First-principles data

intermetallic NbCu7 (space group Fm-3m) by r2SCAN meta-GGA => bulk modulus 152 GPa
orthorhombic perovskite dysprosium cobaltite by r2SCAN+U => bulk modulus 224 GPa